CdHfSb (space group No. 129) by PBEsol -> elastic constant C33 172.0 GPa, elastic constant C44 33.69 GPa, Poisson's ratio (Hill average) 0.304, longitudinal speed of sound in a polycrystal 3.650 km/s, transverse speed of sound in a polycrystal 1.936 km/s, elastic Debye temperature 227.4 K
InAl$_4$N$_2$P$_3$ (space group No. 160), +3% biaxial strain in the (10-10) plane, other dimensions held by r²SCAN (remark: without LO-TO splitting) -> highest zone-center phonon frequency 678 cm-1
K$_5$AuO$_2$Te (space group No. 123) by r²SCAN -> formation energy -1.21 eV/atom
K2CaTa2O7 (space group I4/mmm) by LDA -> hole mass (harmonic mean over directions) 1.928 m_e
ScBrI$_2$ (space group No. 8) by rSCAN (remark: doubtful: it includes the strain energy of another functional's geometry) -> formation energy -1.59 eV/atom
MgHg$_3$Zn$_2$S$_2$Se$_4$ (space group No. 1) by r²SCAN -> density 6.222 g/cm³, mean distance to the nearest neighbour 2.457 Å, lattice constant a 7.195 Å, lattice constant b 7.195 Å, lattice constant c 7.207 Å, mean distance from Mg to its 4 nearest neighbours 2.539 Å
InAl$_2$N$_3$ (space group No. 119), +3% uniaxial strain along [110], other dimensions held by r²SCAN -> energy relative to the unstrained cell 8.482 meV/atom, uniaxial stress, positive in tension 7.836 GPa
KLi2P (space group Pmmn) by HSE06 (remark: doubtful) -> hole mass (harmonic mean over directions) 0.533 m_e
GaIn$_4$N$_5$ (space group No. 119), on the lattice of ScIn4N5 by HSE06 (remark: without LO-TO splitting) -> highest zone-center phonon frequency 598 cm-1
cesium hexafluorotitanate (space group No. 225) by r²SCAN -> median energy of the optical transitions 13.00 eV
Ti$_3$MoN$_4$ (space group No. 187) by HISS+SOC -> density of states within about 0.2 eV of the Fermi level 0.268 states/eV per atom
Hf2V3Rh (space group R-3m) by r²SCAN -> formation energy -0.38 eV/atom